Within r²SCAN+rVV10, wz-GaN (stress-free) is found to have a density of 6.149 g/cm³, an effective polar phonon frequency (perpendicular to c) of 557 cm-1 and an effective polar phonon frequency (along c) of 534 cm-1. Within PBEsol, a random distribution of Si on the Mo sublattice of Mo [Im-3m] (12.0 per 100 lattice sites) is found to have a density of 9.81 g/cm³ and a volume change from the perfect crystal with as many sites (uncertain by 0.5 points or more) of -2.3 %. Within PBEsol, vacancies created by randomly removing Zr atoms in ZrSi2 [Cmcm] (2.9 per 100 lattice sites, or 9% of the Zr sites) is found to have a density of 4.81 g/cm³ and a volume change from the perfect crystal with as many sites (uncertain by 0.5 points or more) of -1.7 %. Within rev-vdW-DF2, the Ga(C7H13N)(N3)H2 crystal (C7H13N: SMILES C1CN2CCC1CC2) (molecular crystal, space group P21/c, 8 formula units per primitive cell, an ordered model of a disordered crystal) is found to have a density of 1.542 g/cm³ and a lattice constant along the unique axis of 22.428 Å. Within r²SCAN+rVV10, wurtzite AlN with Sc on 33.3% of the cation sites ((0001) film at 0% biaxial strain, one quasi-random Al32Sc16N48 cell) is found to have a density of 3.390 g/cm³, an effective polar phonon frequency (perpendicular to c) of 614 cm-1 and an effective polar phonon frequency (along c) of 494 cm-1. O-deficient, N-doped tetragonal HfO2 (P42/nmc) with 6.25% N on anion sites and 3.12% compensating vacancies on O sites (stress-free, Hf32O58N4 cell) was studied in r²SCAN+rVV10 (remark: the tetragonal cell is distorted, and is tetragonal only on average), where its density equals 10.549 g/cm³ and its effective polar phonon frequency equals 245 cm-1. Within r²SCAN+rVV10, wurtzite AlN with 33.3% Lu on the cation sublattice (stress-free, one quasi-random Al32Lu16N48 cell) is found to have a density of 6.181 g/cm³, an effective polar phonon frequency (perpendicular to c) of 582 cm-1 and an effective polar phonon frequency (along c) of 484 cm-1. the tetragonal (P42/nmc) phase of HfO2 doped with Sm on 6.25% of cation sites, with 1.56% of the O sites vacant for charge compensation (stress-free, one quasi-random Hf30Sm2O63 cell) was studied in r²SCAN+rVV10 (remark: the tetragonal cell is distorted, and is tetragonal only on average), where its density equals 10.372 g/cm³ and its effective polar phonon frequency equals 225 cm-1. Within PBEsol, randomly placed Zr atoms on Al sites in Al3Zr [I4/mmm] (D023 structure, 2.9 per 100 lattice sites, or 4% of the Al sites) is found to have a density of 4.30 g/cm³ and a volume change from the perfect crystal with as many sites (uncertain by 0.5 points or more) of 1.7 %. the tetragonal (P42/nmc) phase of HfO2 doped with Y on 6.25% of cation sites, with 1.56% of the O sites vacant for charge compensation (clamped to the polar phase's (111) plane at 0% biaxial strain, in its own lowest orientation, one quasi-random Hf30Y2O63 cell) was studied in r²SCAN+rVV10 (remark: the tetragonal cell is distorted, and is tetragonal only on average), where its density equals 10.212 g/cm³ and its effective polar phonon frequency equals 193 cm-1. solid Ru(C13H19)2 (C13H19 has SMILES C=C(C)[CH-]C1=CCC2CC1C2(C)C) (molecular crystal, space group P21, 2 formula units per primitive cell, hypothetical packing copied from the Fe analogue) was studied in rev-vdW-DF2, where its density equals 1.379 g/cm³ and its lattice constant along the unique axis equals 11.701 Å. Randomly placed B atoms on Si sites in TiSi2 [Fddd] (6.2 per 100 lattice sites, or 9% of the Si sites) was studied in PBEsol, where its density equals 4.14 g/cm³ and its volume change from the perfect crystal with as many sites (uncertain by 0.5 points or more) equals -2.2 %.